DFT results

Q: What does PBE+U give for ordered Cs₀.₅Rb₀.₅CrF₄ (Pmmn)?
A: The maximum atom-resolved spin moment is 2.900 μB.

Task: estimate the SevenNet-l3i5 (machine-learned potential) result for NiAs-type MnSe (P6₃/mmc) (biaxially strained by +2% in the (0001) plane) (remark: without LO-TO splitting).
Answer: highest-frequency Γ mode without LO–TO splitting 208 cm⁻¹

Task: estimate the HSE06@PBE result for TeSe11 (C2) (+2.4% biaxial strain in the (001) plane).
Answer: calculated lowest direct bandgap 1.192 eV

Q: What does PET-OMAD-S (machine-learned potential) give for Ge₃N₄ (P31c) (biaxially strained by -1.6% in the (0001) plane)?
A: The strain energy Es is 6.913 meV/atom and the average in-plane stress (σxx + σyy)/2 (tensile > 0) is -5.560 GPa.

Q: What does PET-OMAD-S (machine-learned potential) give for ordered Ga₀.₇₅Al₀.₂₅Sb₀.₂₅As₀.₇₅ (Cm)?
A: The enthalpy of formation is -0.3 eV/atom.

In experiments on CdSe (F-43m), a = 6.077 Å (zinc blende) and the density is 5.66 g/cm³ (zinc blende).
Q: What does GGA-PBEsol give for zinc-blende CdSe?
A: The unit-cell edge length a is 6.090 Å, the volumetric mass density is 5.628 g/cm^3, the mean nearest-neighbor separation is 2.637 Å and the minimum nearest-neighbour distance for Cd is 2.637 Å.

Task: estimate the GGA-PBEsol result for Na₂InScF₆ (Fm3̄m).
Answer: enthalpy of formation -2.8 eV/atom

Task: estimate the rev-vdW-DF2 result for K₄PBr (R3̄m) (in the K₄PCl lattice) (remark: doubtful).
Answer: electronic density of states near the Fermi level (within about 0.2 eV) 0.123 states/eV per atom

Task: estimate the Stillinger-Weber (force field) result for ordered Hg₀.₅Zn₀.₅S₀.₅Se₀.₅ (P3m1) (remark: without LO-TO splitting).
Answer: highest-frequency Γ mode without LO–TO splitting 409 cm⁻¹

Task: estimate the GW (G0W0 from PBE) result for monoclinic NaOH (-3% [100] uniaxial strain, lateral dimensions fixed).
Answer: calculated lowest direct bandgap 5.775 eV

Task: estimate the MACE-MPA-0 (machine-learned potential) result for Zr₃Ti₄N₇ (R3m) (+1.5% strain applied along the [0001] axis).
Answer: strain energy Es 2.346 meV/atom and σ_uniaxial (tensile > 0) 4.683 GPa

Task: estimate the GGA-PBEsol result for GaAlNAs (P3m1) (biaxially strained by -2.4% in the (0001) plane) (remark: doubtful).
Answer: Fermi-surface average of vF 4.312 10⁵ m/s

Task: estimate the r²SCAN result for LaBiAl2O6 (R32).
Answer: me* 0.33 mₑ

Task: estimate the GGA-PBE result for V₁₂AlSn₃ (Pmmm) (under 5 GPa pressure) (remark: doubtful).
Answer: electronic density of states near the Fermi level (within about 0.4 eV) 1.253 states/eV per atom

Task: estimate the PET-OMat-S (machine-learned potential) result for ordered In₀.₅Ga₀.₅N (R3̄m) (remark: without LO-TO splitting).
Answer: highest-frequency Γ mode without LO–TO splitting 530 cm⁻¹

Task: estimate the r²SCAN result for Pt₃Ir₅Si₈ (Cm) (remark: doubtful: it includes the strain energy of another functional's geometry).
Answer: enthalpy of formation -0.8 eV/atom

Q: What does PET-MAD-S 1.6 (machine-learned potential) give for Na3Cl2I (P-3m1) (+1.6% biaxial strain in the (0001) plane)?
A: The atomic volume is 26 Å^3/atom.

Task: estimate the PET-OMat-S (machine-learned potential) result for In4Al2N3Sb3 (Cm) (remark: without LO-TO splitting).
Answer: highest-frequency Γ mode without LO–TO splitting 840 cm⁻¹

Task: estimate the GGA-PBEsol result for ordered RbIn₀.₅Ga₀.₅Se₂ (I4̄2m).
Answer: compression modulus 23 GPa

Q: What does LDA give for AgMo₃ (Pm3̄m)?
A: The softest optical mode frequency at q = 0 (negative if unstable) is 159.8 cm⁻¹.

Task: estimate the MACE-MPA-0 (machine-learned potential) result for ordered Cd₀.₅Mg₀.₅S (R3m).
Answer: atomic volume 25 Å^3/atom

Q: What does LAK give for CsRbPb2Br6 (P4/mmm)?
A: The hole effective mass mh* harmonically averaged over directions is 0.215 mₑ.

Q: What does GGA-PBEsol give for ordered Mg₀.₅Zn₀.₅SiO₃ (Cm) (biaxially strained by +1.5% in the (100) plane)?
A: The strain energy Es is 4.218 meV/atom and the average in-plane stress (σxx + σyy)/2 (tensile > 0) is 4.502 GPa.

Q: What does GGA-PBE give for rhombohedral perovskite LaGaO₃ (remark: without LO-TO splitting)?
A: The highest-frequency Γ mode without LO–TO splitting is 663 cm⁻¹.